{"compound": "Al5CaCuPt", "space_group": "Imm2, #44", "method": "r²SCAN", "absorption of a small sphere in water (400 to 700 nm) [μm²/μm³]": 12, "absorption of a small sphere in water (700 to 1350 nm) [μm²/μm³]": 5.1}
{"compound": "Au4Bi5Ga", "space_group": "C2/m, #12", "method": "r2SCAN+rVV10", "absorption of a small sphere in water (400 to 700 nm) [μm²/μm³]": 12, "absorption of a small sphere in water (700 to 1350 nm) [μm²/μm³]": 2.8}
{"compound": "PtTh3", "space_group": "Cmcm, #63", "method": "r²SCAN", "absorption of a small sphere in water (400 to 700 nm) [μm²/μm³]": 12, "absorption of a small sphere in water (700 to 1350 nm) [μm²/μm³]": 2.8}
{"compound": "Ge4Ni3PdSr2", "space_group": "P-4m2, #115", "method": "r²SCAN", "absorption of a small sphere in water (400 to 700 nm) [μm²/μm³]": 30, "absorption of a small sphere in water (700 to 1350 nm) [μm²/μm³]": 5.2}
{"compound": "Pd3Pt4Cu", "space_group": "C2/m", "method": "r²SCAN", "absorption of a small sphere in water (400 to 700 nm) [μm²/μm³]": 13, "absorption of a small sphere in water (700 to 1350 nm) [μm²/μm³]": 2.3}
{"compound": "Mg2AgIn", "space_group": "P4/mmm", "method": "r²SCAN", "absorption of a small sphere in water (400 to 700 nm) [μm²/μm³]": 8.6, "absorption of a small sphere in water (700 to 1350 nm) [μm²/μm³]": 1.5}
{"compound": "Ag3Cu3Zn2", "space_group": "Pm, #6", "method": "r²SCAN", "absorption of a small sphere in water (400 to 700 nm) [μm²/μm³]": 26, "absorption of a small sphere in water (700 to 1350 nm) [μm²/μm³]": 1.3}
{"compound": "Ag15Pt", "space_group": "P-6m2, #187", "method": "r²SCAN", "absorption of a small sphere in water (400 to 700 nm) [μm²/μm³]": 38, "absorption of a small sphere in water (700 to 1350 nm) [μm²/μm³]": 1.4}
{"compound": "FePt3", "space_group": "Cmmm, #65", "method": "r²SCAN", "absorption of a small sphere in water (400 to 700 nm) [μm²/μm³]": 13, "absorption of a small sphere in water (700 to 1350 nm) [μm²/μm³]": 3.0}
{"compound": "Ag6Au3In2", "space_group": "C2/m, #12", "method": "r²SCAN", "absorption of a small sphere in water (400 to 700 nm) [μm²/μm³]": 25, "absorption of a small sphere in water (700 to 1350 nm) [μm²/μm³]": 1.4}
{"compound": "GeIrY", "space_group": "Pnma, #62", "method": "r²SCAN", "absorption of a small sphere in water (400 to 700 nm) [μm²/μm³]": 12, "absorption of a small sphere in water (700 to 1350 nm) [μm²/μm³]": 5.5}
{"compound": "Ta15Ru", "space_group": "Pm-3m", "method": "r²SCAN", "absorption of a small sphere in water (400 to 700 nm) [μm²/μm³]": 15, "absorption of a small sphere in water (700 to 1350 nm) [μm²/μm³]": 5.3}